Computed values

Ru(CH2CHCHCH2)(PhEt) adsorbed on Ru(10-15) precovered with 1.2 PhEt per nm², 1.69 nm² cell, PhEt: ethylbenzene / rev-vdW-DF2 (remark: an adsorbate's ring lies on the surface, and has nearly left its metal) / minimum Ru(ads)-Ru(surf) bond distance 2.49 Å / closest C(ads)–Ru(surf) contact 2.14 Å / maximum C–C bond distance in the adsorbate 1.53 Å / longest Ru-C bond length in the adsorbate 2.27 Å